First-principles data

Task: estimate the GGA-PBEsol result for Ti3TaC4 (space group Cmmm).
Answer: lowest Γ-point phonon frequency excluding acoustic modes (imaginary reported as negative) 187.8 1/cm, electron-phonon coupling constant λ 0.374 and electronic mean free path ℓ at 300 K 9.477 nm

Task: estimate the mTASK result for PbSnSi2O8 (space group Cmm2).
Answer: computed band-gap energy 2.13 eV

Q: What does TPSS give for Ru4Ca2Sr2SiGe3 (space group I4mm)?
A: The near-Fermi-level density of states (DOS, window half-width ≈ 0.4 eV) is 0.441 states/eV per atom.

Q: What does HSE give for Al2Ga3BAs6 (space group P3m1)?
A: The computed band-gap energy is 0.69 eV.